Simulation summary

1. Tl2O, neutral O vacancy in a sheet, 36-atom cell, O-rich: MACE-MPA-0+D3(BJ) (machine-learned potential) ΔEf 2.37 eV
2. Li2ClF (110) (P4/mmm), 16.5 Å film: LDA surface energy -0.18 J/m2
3. Ga3AlO6 (Cm), Si substituting for Ga (site 2 of 3), 1 in 9: PBE lattice constant a 12.42 Å, b-axis lattice constant 3.035 Å, c-axis length 5.813 Å, mean dopant–neighbour distance over the 4 closest atoms 1.670 Å, volumetric strain based on volume per atom 0.681 %
4. sphalerite zinc telluride (110), 8.7 Å film: WC calculated minimum direct band gap 1.758 eV [experiment: bulk ZnTe (zincblende, F-43m): band gap = 2.28 eV (300 K)]
5. PbSnO2 (P4/nmm), two-dimensional crystal, 3 layers: PBE+D3(BJ) (remark: doubtful) ionization potential 3.44 eV
6. β-bismuth tetratitanate: PBE0 calculated largest eigenvalue gap in the neighborhood of the Fermi level 4.239 eV, calculated E_LUMO − E_HOMO 4.239 eV [experiment: Bi2Ti4O11 (monoclinic, C2/c): optical gap = 3.24 eV (powder, UV-Vis diffuse reflectance)]
7. Sn2ZrPtS8, two-dimensional crystal: RPBE (remark: doubtful: it includes the strain energy of another functional's geometry) heat of formation -0.57 eV atom⁻¹
8. 9R-ZnS (R3m), (11-20) surface, 7.5 Å film: LDA CBM depth below vacuum 3.69 eV [experiment: ZnS (cubic, F-43m): electron affinity = 3.9 eV (298 K)]
9. hcp iron (11-20), 4.9 Å film: PBE (remark: doubtful) near-Fermi-level density of states (DOS, window half-width ≈ 0.2 eV) 2.183 states/eV per atom
10. ordered TiGa0.5Al0.5 (110) (Pmmm), 4.6 Å film: MACE-MPA-0 (machine-learned potential) surface energy 1.52 J/m2
11. CaPbSnHfO6 (Pmm2): r2SCAN (remark: doubtful: it includes the strain energy of another functional's geometry) excess enthalpy over a mechanical mixture of P4mm Pb2SnHfO6 and P4mm Ca2SnHfO6 0.822 meV atom⁻¹
12. D023 hafnium trialuminide (100), 5.9 Å film: r2SCAN near-Fermi-level density of states (DOS, window half-width ≈ 0.2 eV) 0.524 states/eV per atom
13. WSiC2 (11-20) (R3m), 4.7 Å film: PBE work function 4.60 eV
14. La2GeBr2 (R-3m), two-dimensional crystal, 2 layers: BLYP+D3 ionization potential 4.40 eV
15. GST (010) (Cm), 12.0 Å film: PBEsol CBM depth below vacuum 4.16 eV
16. GaAl5As6 (C2/m): PW91 near-Fermi-level density of states (DOS, window half-width ≈ 0.4 eV) 0.277 states/eV per atom
17. AgCuNiSn (Pmn21): SevenNet-l3i5 (machine-learned potential) mean atomic volume 15.6 Å3/atom
18. AlSnN2Br (I-4m2): PBEsol mean atomic volume 15.5 Å3/atom
19. Ag3Al4 (I4/mmm): SevenNet-l3i5 (machine-learned potential) elastic stiffness c44 20.88 GPa, νH 0.399
20. HfWO4 (001) (P21/c), 5.1 Å film: PET-OMat-S (machine-learned potential) surface energy 1.37 J/m2
21. CoNbO4 (100) (C2/m), 11.5 Å film: PBEsol average nearest-neighbour interatomic distance 1.868 Å, film thickness t from the outermost nuclear positions 10.24 Å, minimum atomic pair distance r_min 1.788 Å
22. RhCoAs (010) (Pnma), 5.7 Å film: PBE surface energy 1.48 J/m2
23. CuGaOS (11-20) (P3m1), 5.2 Å film: PBEsol average nearest-neighbour interatomic distance 2.013 Å, film thickness t from the outermost nuclear positions 4.533 Å, minimum atomic pair distance r_min 1.827 Å
24. ZrGeO4 (I-4m2), (100) surface, 5.8 Å film: PBE calculated minimum direct band gap 2.624 eV